Simulation summary

Calculations on Mg5S3SeTe (Imm2, orthorhombic) (external pressure of 2 GPa) with r²SCAN+D3(BJ)-ATM yield a relative permittivity εr (electronic contribution, averaged over directions) of 4.190 and a long-wavelength refractive index n∞ averaged over polarisation directions of 2.047.

Calculations on GeS2 (I-42d, tetragonal) (external pressure of 6 GPa) with PET-OMat-S (machine-learned potential) yield an isotropic average of the lattice thermal conductivity tensor at room temperature of 5.993 W/(m·K), a lattice thermal conductivity perpendicular to the c axis at room temperature of 4.756 W/(m·K), a lattice thermal conductivity parallel to c (300 K) of 8.468 W/(m·K) and a mean phonon thermal conductivity κph at room temperature, excluding phonon-isotope scattering of 6.253 W/(m·K).

With LAK, we obtain for ZnNiIrMo (I-4m2, tetragonal) (keeping the TaIrNiZn lattice) a magnetic moment per atom of 0.24 μB/atom.

Calculations on Al5Sb2As3 (Cm) with PET-OMAD-S (machine-learned potential) (remark: without LO-TO splitting) yield a highest-frequency Γ mode without LO–TO splitting of 349 cm^-1.